compound; symmetry; system; theory; remark; electron effective mass [m_0]
triclinic C8H7ClO2Ru; P-1, No. 2; +1% biaxial strain in the (001) plane; HSE06+D3(BJ); -; 3.15
rhombohedral CdPb4S2Se3; R-3m, No. 166; on the lattice of Pb4MgS2Se3; AM05+U; doubtful; 0.13
RbNiO6I; P312; -; DFT (PBEsol); -; 2.85
monoclinic CdHgSe3TeZn2; Cc, No. 9; -; vdW-DF-C09; doubtful: the gap is so narrow that the bands may be inverted; 0.03
tetragonal CaLi2SiTe4; I-42m, No. 121; -; HSE06 hybrid DFT; -; 0.30
monoclinic C6H16I2N2Pd; C2/c, No. 15; at 4 GPa; r2SCAN+rVV10; -; 1.02
CH7Al3O; P-1; -; MGGAC; -; 1.64
rhombohedral GaInMgO4; R3m, No. 160; -; DFT (PBEsol); -; 0.24